First-principles data

Within HSE06 on r²SCAN+rVV10 geometries, calcium and titanium co-doped Al0.67Sc0.33N, rocksalt phase, at 4.17% and 4.17% of the cation sites, respectively (stress-free, Al28Sc16Ti2Ca2N48 SQS supercell, one configuration) (remark: the same calculation in r2SCAN+rVV10 missed its lab check) is found to have a relative energy (wurtzite phase = 0) of 99.1 meV per formula unit.